First-principles data

1. Ga7P6As (No. 44), -1% uniaxial deformation along [100]: GFN1-xTB (tight binding) energy relative to the unstrained cell 0.721 meV/atom, uniaxial stress, positive in tension -1.032 GPa